Calculated properties

crystal, case, method, Al–F distance (bond formed in the reaction) [Å], Mayer bond order of the Al–F bond formed in the reaction
the transition state of the gas-phase ligand exchange SiF4 + AlH(CH3)2 → SiHF3 + Al(CH3)2F, "singlet path, step 1 of 2", ωB97X-D3(BJ), 2.18, 0.19